Computed values

Task: estimate the r2SCAN + defect scattering theory result for Si-site Cu (Cu(Si)) in cubic RuSi in Pm3̄m, no. 221 (remark: not checked against measurements; may not be converged with the cell's size).
Answer: residual resistivity in the dilute limit 9.60 μΩ cm per at.%